Q: What does r2SCAN give for a neutral Cd vacancy (V_Cd) (site 2 of 2) in Cd₄SnS₅ (I4/mmm) (supercell of 50 atoms)?
A: The mean outward shift of the defect site's first shell of neighbours is 0.170 Å and the largest shift of a host atom is 0.199 Å.